Cd2GeSiO6 in R3, Cd_Ge (q = 0) defect, periodic cell with 40 atoms
functional: optB88-vdW
net magnetic moment of the simulation cell (spin only): 2 μB
highest spin moment of any atom: 0.214 μB